Calculations on Si: silicon with 3 C and 2 N added, structure 5ef943 with PBEsol yield an energy relative to the initial configuration of -3.33 eV.